First-principles data

Cs2NaInI4 in P2/m, monoclinic / DFT (r2SCAN) (remark: doubtful) / orientationally averaged effective hole mass (harmonic average): 1.044 m₀
RbPtO6I in P312, trigonal / DFT (PBEsol) (remark: doubtful) / orientationally averaged effective hole mass (harmonic average): 6.341 m₀
Cs2BiOF5 in I4mm, tetragonal / DFT (LDA) (remark: doubtful) / orientationally averaged effective hole mass (harmonic average): 2.318 m₀
KNaAsH in P3m1, trigonal / AK13 / orientationally averaged effective hole mass (harmonic average): 1.570 m₀